Calculations on the Sn_Hf–Ca_Hf center in baddeleyite-type HfO2 (charge -1, spin 1/2, about C1 symmetry, nucleus: Hf with 7 O at 1.98 to 2.32 Å, 2.09 Å from the atom with the most spin) with HSE06 (remark: this charge is never the stable one; the isotropic part lacks core polarization) yield a smallest-magnitude principal value of the ¹⁷⁷Hf hyperfine tensor of -22.7 MHz, a hafnium-177 hyperfine interaction tensor eigenvalue with the middle absolute value of -24.5 MHz and a largest-magnitude principal value of the ¹⁷⁷Hf hyperfine tensor of -26.4 MHz.